crystal	space group	case	method	remark	result	experiment
filled skutterudite Ru₄BaSb₁₂	-	-	r²SCAN	-	crystal density 8.06 g/cc; E_hull (compound itself excluded from the hull) -25 meV/atom; cohesive energy 3.79 eV per atom; electronic density of states at the Fermi level N(EF) 0.38 per eV per atom	-
cubic Y₂Se₃ (yttrium(III) selenide)	Ia3̄	-	HSE	-	net magnetization 0.00 μ_B/atom	-
orthorhombic Cu₃Ni₂Li	Pmma	-	r²SCAN+rVV10	-	G-modulus 59 GPa; elastic modulus 153 GPa	-
hexagonal Pb₃Hf₅B(101̄0) surface	P6₃/mcm	-	RPBE	-	adsorption energy of intact H₂O (RPBE) -0.56 eV	-
Bi7Ru16AsO48	Cm	-	r²SCAN	-	bulk elastic modulus 124 GPa	-
triclinic Si₂₄PoSe₄₇	P1	-	rev-vdW-DF2	-	net magnetization 0.00 μ_B/atom	-
monoclinic Ga₂Gd₄O₉(110) surface	P2₁/c	-	r²SCAN	-	specific surface energy 1.12 J m⁻²	-
Sc2S3	Fddd	Pd on Sc's site	the study of a defect (r²SCAN, along one configuration coordinate)	-	full width at half height of the defect luminescence band at 300 K 0.39 eV; total Huang-Rhys (HR) factor of the defect centre 13.1	-
rhombohedral InHgPSe	R3m	-	G0W0 from r²SCAN	-	theoretical Eg^G₀W₀ 0.58 eV	-
La2GaTe	Cmcm	neutral Ga vacancy	r²SCAN	-	change in total cell magnetization due to one vacancy 0.75 Bohr magnetons	-
monoclinic TaSc₄N₅	C2/m	-	r²SCAN	-	crystal density 6.46 g/cc; E_hull (compound itself excluded from the hull) 23 meV/atom; cohesive energy 6.84 eV per atom; electronic density of states at the Fermi level N(EF) 0.20 per eV per atom	-
8H-silicon carbide	-	-	r²SCAN+rVV10, averaged at 300 K	-	⟨mh*⟩ 1.20 m0	SiC (6H, P63mc): hole mass 1 m_e
orthorhombic HgGeN₂	Pna2₁	-	HSE	-	smallest HSE06 direct gap between the first and second conduction bands near the band edge (up to 5 eV) 2.76 eV	-
cubic RhRuSc₂	Fm3̄m	-	r²SCAN	-	G-modulus 67 GPa; elastic modulus 176 GPa	-
wurtzite MgSe	P63mc	(10-10) surface	r²SCAN+rVV10	-	specific surface energy 0.59 J m⁻²	-
LaCu	Cmcm	-	r²SCAN	-	average volume per atom 25.0 Å³/atom	-
tetragonal Al₅Ni₂Hf	I4/mmm	-	r²SCAN	-	crystal density 6.28 g/cc; E_hull (compound itself excluded from the hull) 14 meV/atom; cohesive energy 4.79 eV per atom; electronic density of states at the Fermi level N(EF) 0.28 per eV per atom	-
monoclinic In₁₁Y₁₂AsS₃₆	Pm	-	HSE06+D3	-	net magnetization 0.00 μ_B/atom	-
tetragonal Ga₃Re	P4₂/mnm	-	r²SCAN+rVV10	-	average volume per atom 18.2 Å³/atom	-
orthorhombic Ti₂HfC₃(010) surface	Immm	-	r²SCAN	-	specific surface energy 1.76 J m⁻²	-
V₃K₂O₈ fresnoite	-	-	r²SCAN	-	formation enthalpy -2.59 eV per atom	-
orthorhombic Ru₂GdSi	Cmcm	-	r²SCAN	the magnetic order is undecided	max. atomic moment 7.07 Bohr magnetons; magnetization 0.00 T; magnitude of the spin polarisation P at the Fermi energy 0.00 %; E(lowest non-FM order) − E(FM) -3 meV per magnetic atom	-
triclinic SnCsS₃	P1̄	-	r²SCAN	-	net magnetization 0.00 μ_B/atom	-
monoclinic SOF₂ (thionyl fluoride)	P2₁/c	-	r²SCAN+rVV10	-	theoretical electronic band gap 5.63 eV	-